Calculated properties

| Crystal | System | Method | Remark | Minimum energy thermochemically required for the reaction at 0 K [eV] |
|---|---|---|---|---|
| gas-phase dissociative electron attachment e⁻ + GeH(NMe2)2 → Ge(NMe2)2⁻ + H | - | PBE0-D3(BJ)//ωB97X-D3(BJ) | not checked against measurements | 1.23 |
| gas-phase dissociative electron attachment e⁻ + Mo(O)MeCl → MoMeCl⁻ + O | - | PBE0-D3(BJ)//ωB97X-D3(BJ) | not checked against measurements | 4.95 |
| the gas-phase dissociative electron attachment e⁻ + SnHF2 → SnHF⁻ + F | - | ωB97M-V//ωB97X-D3(BJ) | not checked against measurements | 2.35 |
| the gas-phase dissociative electron attachment e⁻ + OsCl4 → OsCl3⁻ + Cl | - | r2SCAN-D4//ωB97X-D3(BJ) | not checked against measurements; a ground state's spin is unsure | 0.34 |
| the gas-phase dissociative ionization e⁻ + CBr2I2 → CBr2I + I⁺ + 2 e⁻ | - | r2SCAN-D4//ωB97X-D3(BJ) | - | 11.79 |
| reaction Sn(SiH3)2(g) + e⁻ → Sn(SiH3)⁺(g) + SiH3⁻(g) + e⁻ | - | r2SCAN-D4//ωB97X-D3(BJ) | not checked against measurements | 8.08 |
| gas-phase dissociative electron attachment e⁻ + nPrOH → CH2CH2OH⁻ + CH3 | parent molecule: 1-propanol | PBE0-D3(BJ)//ωB97X-D3(BJ) | not checked against measurements | 3.19 |
| NiH + Br⁻ channel of DEA to gaseous NiHBr | - | r2SCAN-D4//ωB97X-D3(BJ) | not checked against measurements | -0.15 |
| gas-phase DEA reaction BBrI + e⁻ → BI⁻ + Br | - | r2SCAN-D4//ωB97X-D3(BJ) | not checked against measurements | 2.57 |
| gas-phase dissociative electron attachment e⁻ + GeCp2 → GeCp + Cp⁻ | - | ωB97M-V//ωB97X-D3(BJ) | not checked against measurements | 0.98 |
| the gas-phase dissociative electron attachment e⁻ + i-Si4H10 → Si(SiH3)3 + H⁻ | - | ωB97M-V//ωB97X-D3(BJ) | not checked against measurements | 2.83 |
| gas-phase electron-impact dissociative ionization P(NH2)2 + e⁻ → NH2⁺ + P(NH2) + 2e⁻ | - | ωB97M-V//ωB97X-D3(BJ) | not checked against measurements; a ground state's spin is unsure | 14.50 |
| gas-phase electron–LaBr2 collision process yielding the LaBr⁺ fragment ion, a neutral Br atom and 2 free electrons | - | B2GP-PLYP-D3(BJ)//ωB97X-D3(BJ) | not checked against measurements | 10.35 |
| the gas-phase dissociative electron attachment e⁻ + Zr(SH)4 → Zr(SH)3⁻ (rearranged) + SH | - | r2SCAN-D4//ωB97X-D3(BJ) | not checked against measurements | 0.53 |
| gas-phase dissociative ionization e⁻ + Ti(NMe2)(OH) → Ti(OH)⁺ + NMe2 + 2 e⁻ | - | CCSD(T)//ωB97X-D3(BJ) | not checked against measurements | 10.37 |
| the gas-phase dissociative electron attachment e⁻ + Co(CO)(NO)(NCMe) → Co(CO)(NCMe)⁻ + NO | NCMe: acetonitrile | B2GP-PLYP-D3(BJ)//ωB97X-D3(BJ) | not checked against measurements; a ground state's spin is unsure | 1.33 |
| gas-phase dissociative ionization e⁻ + Zn(NHtBu) → Zn⁺ + NHtBu + 2 e⁻ | - | r2SCAN-D4//ωB97X-D3(BJ) | not checked against measurements | 10.29 |
| reaction SnBrI2(g) + e⁻ → SnBrI⁺(g) + I⁻(g) + e⁻ | - | ωB97M-V//ωB97X-D3(BJ) | not checked against measurements | 6.99 |
| gas-phase electron-impact dissociative ionization AsH2(SiH3) + e⁻ → SiH3⁺ + AsH2 + 2e⁻ | - | B2GP-PLYP-D3(BJ)//ωB97X-D3(BJ) | not checked against measurements | 10.74 |
| electron-impact cracking of ZnH(NH2) gas to ZnH⁺ + NH2 + 2e⁻ | - | PBE0-D3(BJ)//ωB97X-D3(BJ) | not checked against measurements | 11.40 |
| reaction InF3(CO)(g) + e⁻ → InF2(CO)⁺(g) + F⁻(g) + e⁻ | - | B2GP-PLYP-D3(BJ)//ωB97X-D3(BJ) | not checked against measurements | 9.46 |
| electron-impact cracking of InF3(C2H4) gas to InF3⁺ + C2H4 + 2e⁻ | - | B2GP-PLYP-D3(BJ)//ωB97X-D3(BJ) | not checked against measurements | 13.95 |
| the gas-phase dissociative electron attachment e⁻ + CHCl2I → CCl2I⁻ + H | - | PBE0-D3(BJ)//ωB97X-D3(BJ) | not checked against measurements | 1.70 |
| gas-phase DEA reaction HfCl(NH2)3 + e⁻ → Hf(NH2)3⁻ + Cl | - | ωB97M-V//ωB97X-D3(BJ) | not checked against measurements | 5.35 |